r2SCAN+rVV10//rev-vdW-DF2 predicts that SiH(CH₃)₃(a) → Si(CH₃)₃(a) + H(a) on the Mo(110) surface with a preadsorbed silicon density of 10.7 atoms/nm² (slab cell with a surface area of 1.12 nm²) (remark: the same calculation in rev-vdW-DF2 missed its lab check on clean surfaces' barriers) has an activation barrier relative to the adsorbed reactant of 0.10 eV and a transition-state energy referenced to the vapor-phase reactant of -0.38 eV.

optB88-vdW//rev-vdW-DF2 predicts that the reaction Ru(C6H6)(chd)* → Ru(C6H6)* + chd* on Ru(10-15) precovered with 5.9 NH per nm² (1.69 nm² cell, chd: 1,3-cyclohexadiene) (remark: the same calculation in rev-vdW-DF2 missed its lab check on clean surfaces' barriers; the layer rearranges into a higher form than its reference, and a lower one may exist; the barrier may be far too high, as the path may not begin at the reactant's lowest pose; the search may have missed a lower arrangement of the layer; DFT didn't follow the whole path) has an activation barrier relative to the adsorbed reactant of 1.10 eV.

r2SCAN+rVV10//rev-vdW-DF2 gives the reaction (CH3)2NNH2* → N(CH3)2* + NH2* on Rh(111) precovered with 7.9 NH per nm² (1.01 nm² cell) (remark: the same calculation in rev-vdW-DF2 missed its lab check on clean surfaces' barriers; the layer rearranges into a higher form than its reference, and a lower one may exist; the slab's lower magnetic state isn't used) an activation barrier relative to the adsorbed reactant of 1.15 eV and a transition-state energy referenced to the vapor-phase reactant of 0.40 eV.

rev-vdW-DF2 gives the reaction Co(acac)2* → Co(CH3C(O)CHC(CH2)O)(acac)* + H* on Si-terminated CoSi2(111) precovered with 4.0 CH3 per nm² (1.49 nm² cell, acac: acetylacetonate) (remark: this method missed its lab check on clean surfaces' barriers; the surface itself rearranges) an activation barrier relative to the adsorbed reactant of 0.52 eV and a transition-state energy referenced to the vapor-phase reactant of -1.07 eV.

r2SCAN+rVV10//rev-vdW-DF2 gives the reaction Ir(EtCp)(chd)* → Ir(chd)* + (EtCp)* on Ir(211) (chd: 1,3-cyclohexadiene) (remark: the same calculation in rev-vdW-DF2 missed its lab check; an adsorbate's ring lies on the surface, and has nearly left its metal) an activation barrier relative to the adsorbed reactant of 0.11 eV.

optB88-vdW//rev-vdW-DF2 gives the elementary step *SiHN(CH₃)₂ → *SiN(CH₃)₂ + *H on the Ni/Si-terminated (010) facet of NiSi in the cell setting with b < a < c (remark: the same calculation in rev-vdW-DF2 missed its lab check) an activation barrier relative to the adsorbed reactant of 0.79 eV.